{"compound": "dissociation of adsorbed CH3C(CH)C(CH)CH3 into adsorbed CH3C(C)C(CH)CH3 and H on Ru(10-11)", "method": "harmonic transition-state theory on r2SCAN+rVV10//rev-vdW-DF2", "remark": "the same calculation in rev-vdW-DF2 missed its lab check on barriers", "log10 k_fwd (s⁻¹) at 200 °C": 10.9, "log10 k_fwd (s⁻¹) at 300 °C": 11.3, "log10 k_fwd (s⁻¹) at 400 °C": 11.6, "log₁₀(k_−1/s⁻¹), reverse step, per site with θ = 1 for each reacting adsorbate, T = 300 °C": 4.3}
{"compound": "conversion of adsorbed MoO2F2 and adsorbed silicon into adsorbed MoO2F and adsorbed SiF on Mo(110)", "method": "harmonic transition-state theory on rev-vdW-DF2", "remark": "this method missed its lab check on barriers", "log10 of the forward rate constant in s⁻¹ at 200 °C, per site at unit coverages": 8.4, "log10 of the forward rate constant in s⁻¹ at 300 °C, per site at unit coverages": 9.2, "log10 of the forward rate constant in s⁻¹ at 400 °C, per site at unit coverages": 9.7, "log₁₀(k_−1/s⁻¹), reverse step, per site with θ = 1 for each reacting adsorbate, T = 300 °C": 4.1}
{"compound": "H atom transfer from adsorbed CHOH to the Al-terminated Al3Ti(110) surface, leaving COH*", "method": "harmonic transition-state theory on rev-vdW-DF2", "remark": "this method missed its lab check on barriers", "log10 k_fwd (s⁻¹) at 200 °C": 9.4, "log10 k_fwd (s⁻¹) at 300 °C": 10.0, "log10 k_fwd (s⁻¹) at 400 °C": 10.5, "log₁₀(k_−1/s⁻¹), reverse step, per site with θ = 1 for each reacting adsorbate, T = 300 °C": 10.3}
{"compound": "the reaction Co(CH2CHCH2)(CO)2* → Co(CO)2* + CH2CHCH2* on Co(0001)", "method": "harmonic transition-state theory on optB88-vdW//rev-vdW-DF2", "remark": "the same calculation in rev-vdW-DF2 missed its lab check on barriers", "log10 k_fwd (s⁻¹) at 200 °C": 8.0, "log10 k_fwd (s⁻¹) at 300 °C": 8.8, "log10 k_fwd (s⁻¹) at 400 °C": 9.4, "log₁₀(k_−1/s⁻¹), reverse step, per site with θ = 1 for each reacting adsorbate, T = 300 °C": 7.9}
{"compound": "RhCl(CO)2* + AlI2* → Rh(CO)2* + AlClI2* on RhAl(110) (Al/Rh termination)", "method": "harmonic transition-state theory on rev-vdW-DF2", "remark": "this method missed its lab check on barriers; a pose with a barely broken bond is lower; close to its periodic image, so may depend on the cell's size", "log10 of the forward rate constant in s⁻¹ at 200 °C, per site at unit coverages": 9.6, "log10 of the forward rate constant in s⁻¹ at 300 °C, per site at unit coverages": 10.2, "log10 of the forward rate constant in s⁻¹ at 400 °C, per site at unit coverages": 10.7, "log₁₀(k_−1/s⁻¹), reverse step, per site with θ = 1 for each reacting adsorbate, T = 300 °C": 2.9}
{"compound": "the reaction SiBr3* → SiBr2* + Br* on Si-terminated ZrSi2(021) (axes c < a < b)", "method": "harmonic transition-state theory on rev-vdW-DF2", "remark": "this method missed its lab check on barriers; no saddle was found on the path", "log10 k_fwd (s⁻¹) at 200 °C": 11.1, "log10 k_fwd (s⁻¹) at 300 °C": 11.6, "log10 k_fwd (s⁻¹) at 400 °C": 11.9, "log₁₀(k_−1/s⁻¹), reverse step, per site with θ = 1 for each reacting adsorbate, T = 300 °C": 4.3}
{"compound": "dissociation of adsorbed CH2CCHC to adsorbed CH2CCC and H on Sc/Si-terminated ScSi(010) (unit cell with c < a < b)", "method": "harmonic transition-state theory on optB88-vdW//rev-vdW-DF2", "remark": "the same calculation in rev-vdW-DF2 missed its lab check on barriers", "log10 k_fwd (s⁻¹) at 200 °C": 2.3, "log10 k_fwd (s⁻¹) at 300 °C": 4.2, "log10 k_fwd (s⁻¹) at 400 °C": 5.5, "log₁₀(k_−1/s⁻¹), reverse step, per site with θ = 1 for each reacting adsorbate, T = 300 °C": 4.6}
{"compound": "*CH3CHC → *CH2CHC + *H on theta-CuAl2(001) (Al-terminated)", "method": "harmonic transition-state theory on optB88-vdW//rev-vdW-DF2", "remark": "the same calculation in rev-vdW-DF2 missed its lab check on barriers", "log10 k_fwd (s⁻¹) at 200 °C": 3.8, "log10 k_fwd (s⁻¹) at 300 °C": 5.3, "log10 k_fwd (s⁻¹) at 400 °C": 6.4, "log₁₀(k_−1/s⁻¹), reverse step, per site with θ = 1 for each reacting adsorbate, T = 300 °C": 5.7}
{"compound": "surface reaction Al(N(CH3)2)F(ads) → AlF(ads) + N(CH3)2(ads) on NiAl(110) with Al/Ni termination", "method": "harmonic transition-state theory on rev-vdW-DF2", "remark": "this method missed its lab check on barriers", "log10 k_fwd (s⁻¹) at 200 °C": 1.6, "log10 k_fwd (s⁻¹) at 300 °C": 3.5, "log10 k_fwd (s⁻¹) at 400 °C": 4.8, "log₁₀(k_−1/s⁻¹), reverse step, per site with θ = 1 for each reacting adsorbate, T = 300 °C": 10.6}
{"compound": "the reaction SiCl2F* → SiClF* + Cl* on Si-terminated IrSi(011) (axes b < a < c)", "method": "harmonic transition-state theory on rev-vdW-DF2", "remark": "this method missed its lab check on barriers", "log10 k_fwd (s⁻¹) at 200 °C": 12.5, "log10 k_fwd (s⁻¹) at 300 °C": 12.6, "log10 k_fwd (s⁻¹) at 400 °C": 12.6, "log₁₀(k_−1/s⁻¹), reverse step, per site with θ = 1 for each reacting adsorbate, T = 300 °C": 7.2}
{"compound": "dissociation AlH(Me-amd)* → AlH* + Me-amd* on the Rh(111) surface", "system": "Me-amd: N,N'-dimethylacetamidinate", "method": "harmonic transition-state theory on rev-vdW-DF2", "remark": "this method missed its lab check on barriers; DFT didn't follow the whole path", "log10 k_fwd (s⁻¹) at 200 °C": 2.6, "log10 k_fwd (s⁻¹) at 300 °C": 4.0, "log10 k_fwd (s⁻¹) at 400 °C": 5.0, "log₁₀(k_−1/s⁻¹), reverse step, per site with θ = 1 for each reacting adsorbate, T = 300 °C": 11.4}
{"compound": "NH3* + O* → NH2* + OH* on IrAl(110) (Al/Ir termination)", "method": "harmonic transition-state theory on optB88-vdW//rev-vdW-DF2", "remark": "the same calculation in rev-vdW-DF2 missed its lab check on barriers; the saddle has no imaginary mode on a rigid slab", "log10 of the forward rate constant in s⁻¹ at 200 °C, per site at unit coverages": 3.4, "log10 of the forward rate constant in s⁻¹ at 300 °C, per site at unit coverages": 4.9, "log10 of the forward rate constant in s⁻¹ at 400 °C, per site at unit coverages": 5.9, "log₁₀(k_−1/s⁻¹), reverse step, per site with θ = 1 for each reacting adsorbate, T = 300 °C": 7.2}
{"compound": "CoCl2* + H* → CoCl* + HCl* on CoSi2(110) (Co/Si termination)", "method": "harmonic transition-state theory on RPBE//rev-vdW-DF2", "log10 of the forward rate constant in s⁻¹ at 200 °C, per site at unit coverages": 1.9, "log10 of the forward rate constant in s⁻¹ at 300 °C, per site at unit coverages": 4.3, "log10 of the forward rate constant in s⁻¹ at 400 °C, per site at unit coverages": 6.0, "log₁₀(k_−1/s⁻¹), reverse step, per site with θ = 1 for each reacting adsorbate, T = 300 °C": 3.7}
{"compound": "the reaction (Cp)* → cyclo[CCHCHCHCH]* + H* on Ru/Si-terminated CsCl-type RuSi(110)", "method": "harmonic transition-state theory on r2SCAN+rVV10//rev-vdW-DF2", "remark": "the same calculation in rev-vdW-DF2 missed its lab check on barriers; the barrier may be too low, as DFT didn't follow the whole path", "log10 k_fwd (s⁻¹) at 200 °C": 2.9, "log10 k_fwd (s⁻¹) at 300 °C": 4.9, "log10 k_fwd (s⁻¹) at 400 °C": 6.2, "log₁₀(k_−1/s⁻¹), reverse step, per site with θ = 1 for each reacting adsorbate, T = 300 °C": 5.8}
{"compound": "O2* dissociation to 2 O* on acac/Ir(111) at 3.1 acac/nm²", "system": "1.61 nm² cell, acac: acetylacetonate", "method": "harmonic transition-state theory on rev-vdW-DF2", "remark": "this method missed its lab check on clean surfaces' barriers; the layer rearranges into a lower form than its reference; an adsorbed state may be short-lived; the layer has a lower arrangement that the search missed; the barrier may be far too high, as the path may not begin at the reactant's lowest pose; counts from the reactant's rearranged layer; the top may be too high, as its layer is in a higher form than the reactant's; the search may have missed a lower arrangement of the layer", "log10 k_fwd (s⁻¹) at 200 °C": 9.2, "log10 k_fwd (s⁻¹) at 300 °C": 9.9, "log10 k_fwd (s⁻¹) at 400 °C": 10.4}
{"compound": "dissociation of adsorbed CN into C* and N* on Cu(111)", "method": "harmonic transition-state theory on RPBE//rev-vdW-DF2", "remark": "the surface itself rearranges", "log10 k_fwd (s⁻¹) at 200 °C": -34.4, "log10 k_fwd (s⁻¹) at 300 °C": -26.4, "log10 k_fwd (s⁻¹) at 400 °C": -20.8}
{"compound": "the reaction Ta(N(CH3)2)2N* → Ta(N(CH3)2)2* + N* on N-terminated ε-TaN(10-11)", "method": "harmonic transition-state theory on RPBE//rev-vdW-DF2", "remark": "the saddle has no imaginary mode on a rigid slab", "log10 k_fwd (s⁻¹) at 200 °C": -3.5, "log10 k_fwd (s⁻¹) at 300 °C": -0.6, "log10 k_fwd (s⁻¹) at 400 °C": 1.4, "log₁₀(k_−1/s⁻¹), reverse step, per site with θ = 1 for each reacting adsorbate, T = 300 °C": 9.1}
{"compound": "Al(acac)Cl* dissociation to AlCl* and acac* on Al/Co-terminated CoAl(110)", "system": "acac: acetylacetonate", "method": "harmonic transition-state theory on rev-vdW-DF2", "remark": "this method missed its lab check on barriers; the program warned about an electronic state; DFT didn't follow the whole path", "log10 k_fwd (s⁻¹) at 200 °C": 5.3, "log10 k_fwd (s⁻¹) at 300 °C": 6.7, "log10 k_fwd (s⁻¹) at 400 °C": 7.8}
{"compound": "reaction Mo(HN(CH3)2)N* → MoN* + HN(CH3)2* on Mo/N-terminated β-Mo2N(001)", "method": "harmonic transition-state theory on optB88-vdW//rev-vdW-DF2", "remark": "the same calculation in rev-vdW-DF2 missed its lab check on barriers; the program warned about an electronic state", "log10 k_fwd (s⁻¹) at 200 °C": 1.9, "log10 k_fwd (s⁻¹) at 300 °C": 3.9, "log10 k_fwd (s⁻¹) at 400 °C": 5.3}
{"compound": "O atom transfer from adsorbed CO2 to the Al-terminated Al3Ta(110) surface, leaving CO*", "method": "harmonic transition-state theory on r2SCAN+rVV10//rev-vdW-DF2", "remark": "the same calculation in rev-vdW-DF2 missed its lab check on barriers; the saddle has no imaginary mode on a rigid slab", "log10 k_fwd (s⁻¹) at 200 °C": 10.9, "log10 k_fwd (s⁻¹) at 300 °C": 11.3, "log10 k_fwd (s⁻¹) at 400 °C": 11.5, "log10 of the reactive sticking coefficient at 300 °C": 0.0}
{"compound": "reaction Ti(N(CH3)2)2N* + H* → Ti(N(CH3)2)N* + HN(CH3)2* on N/Ti-terminated TiN(100)", "method": "harmonic transition-state theory on RPBE//rev-vdW-DF2", "remark": "the saddle is only one stage's, and another may be higher; DFT didn't follow the whole path", "log10 of the forward rate constant in s⁻¹ at 200 °C, per site at unit coverages": -0.2, "log10 of the forward rate constant in s⁻¹ at 300 °C, per site at unit coverages": 2.2, "log10 of the forward rate constant in s⁻¹ at 400 °C, per site at unit coverages": 3.9, "log₁₀(k_−1/s⁻¹), reverse step, per site with θ = 1 for each reacting adsorbate, T = 300 °C": 10.1}
{"compound": "the reaction Ru(Me-amd)* → Ru* + Me-amd* on Al-terminated RuAl(100)", "system": "Me-amd: N,N'-dimethylacetamidinate", "method": "harmonic transition-state theory on rev-vdW-DF2", "remark": "this method missed its lab check on barriers", "log10 k_fwd (s⁻¹) at 200 °C": 7.3, "log10 k_fwd (s⁻¹) at 300 °C": 8.1, "log10 k_fwd (s⁻¹) at 400 °C": 8.6, "log₁₀(k_−1/s⁻¹), reverse step, per site with θ = 1 for each reacting adsorbate, T = 300 °C": 1.0}
{"compound": "Cl atom transfer from adsorbed SiH2Cl2 to the Si-terminated Mo5Si3(110) surface, leaving SiH2Cl*", "method": "harmonic transition-state theory on RPBE//rev-vdW-DF2", "remark": "it probably has a faster way to split", "log10 k_fwd (s⁻¹) at 200 °C": 0.1, "log10 k_fwd (s⁻¹) at 300 °C": 2.3, "log10 k_fwd (s⁻¹) at 400 °C": 3.9, "log₁₀(k_−1/s⁻¹), reverse step, per site with θ = 1 for each reacting adsorbate, T = 300 °C": -4.2, "log10 of the reactive sticking coefficient at 300 °C": -10.4}
{"compound": "the reaction CH3N* → CH2N* + H* on Si-terminated MnP-type RhSi(011) (axes b < a < c)", "method": "harmonic transition-state theory on optB88-vdW//rev-vdW-DF2", "remark": "the same calculation in rev-vdW-DF2 missed its lab check on barriers", "log10 k_fwd (s⁻¹) at 200 °C": 9.0, "log10 k_fwd (s⁻¹) at 300 °C": 9.6, "log10 k_fwd (s⁻¹) at 400 °C": 10.1, "log₁₀(k_−1/s⁻¹), reverse step, per site with θ = 1 for each reacting adsorbate, T = 300 °C": 6.3}